Computed values

AlSc5YN7 (Cm), neutral scandium monovacancy (site 3 of 5), 42-atom cell, from the pure elements / DFT-r2SCAN / formation enthalpy 9.95 eV
Pd4Lu3 (R-3), neutral lutetium monovacancy, 28-atom cell, Lu-rich / PET-OMAD-S (machine-learned potential) / formation enthalpy 3.10 eV
Ba2CN2BrI (Cm), neutral nitrogen-on-bromine antisite, 28-atom cell, from the pure elements / DFT-PBEsol (remark: doubtful: it relaxed to a cell whose proportions differ from the given one's by over 8%) / formation enthalpy 6.31 eV
Ru2CeP2 (I4/mmm), neutral cerium monovacancy, 25-atom cell, from the pure elements / DFT (LDA) (remark: doubtful: it includes the strain energy of another functional's geometry) / formation enthalpy 3.75 eV
Pb2RbBr5 (I4/mcm), neutral interstitial fluorine atom, 32-atom cell, from the pure elements / DFT-r2SCAN / formation enthalpy -0.73 eV
Sn3RhIr2Mg3 (P-62m), neutral tin monovacancy, 27-atom cell, from the pure elements / PET-OMAD-S (machine-learned potential) / formation enthalpy 2.16 eV
alpha-ZnK2Br4, neutral potassium monovacancy (site 2 of 2), 28-atom cell, from the pure elements / DFT-PBEsol / formation enthalpy 4.53 eV
Pb4S3Se (P2/m), neutral Se-on-S antisite (site 1 of 3), 32-atom cell, from the pure elements / optB88-vdW (remark: doubtful: it includes the strain energy of another functional's geometry) / formation enthalpy 0.42 eV